Task: estimate the r2SCAN+rVV10 result for AgLaOS(001) [P4/nmm] covered by LiF(100) [Fm-3m], fit 2.
Answer: shortest film–substrate distance 2.48 Å

Q: What does r2SCAN+rVV10 give for HgF2(110) [Fm-3m] covered by HfGe2(010) [Cmcm]?
A: The shortest film–substrate distance is 2.11 Å and the interface dipole (ID) is -1.71 eV.

Q: What does r2SCAN+rVV10 give for CdF2(110) [Fm-3m] covered by ScNi2(110) [Fd-3m]?
A: The shortest film–substrate distance is 1.95 Å and the interface dipole (ID) is -0.294 eV.

Task: estimate the r2SCAN+rVV10 result for AlSb(111)A [F-43m] covered by Ti(0001) [P63/mmc], fit 2.
Answer: shortest film–substrate distance 2.67 Å and interface dipole (ID) 0.649 eV

Q: What does r2SCAN+rVV10 give for SrTiO3(110) [Pm-3m] covered by Ti2O(01-11) [P-3m1]?
A: The shortest film–substrate distance is 1.89 Å and the interface dipole (ID) is -0.267 eV.

Q: What does r2SCAN+rVV10 give for ZnF2(100) [P42/mnm] covered by RhSi(100) [P213]?
A: The shortest film–substrate distance is 1.69 Å and the interface dipole (ID) is -1.31 eV.

Q: What does r2SCAN+rVV10 give for Fm-3m Cu(110) on R-3 ZnSnF6(01-12)?
A: The shortest film–substrate distance is 2.04 Å and the interface dipole (ID) is -1.24 eV.

Q: What does r2SCAN+rVV10 give for Na2Te(111) [Fm-3m] covered by Au(111) [Fm-3m]?
A: The shortest film–substrate distance is 2.94 Å and the interface dipole (ID) is 2.17 eV.